* GaAlSb2 (space group P-4m2), Pb on Ga's site, an ordered alloy: DD-RSH-CAM d_min(Pb–Sb), q = +1 2.84 Å, distance of the Pb atom from the lattice site, charge +1 0.02 Å, d_min(Pb–Sb), q = 0 2.91 Å, distance of the Pb atom from the lattice site, charge 0 0.10 Å, d_min(Pb–Sb), q = -1 2.97 Å, distance of the Pb atom from the lattice site, charge -1 0.60 Å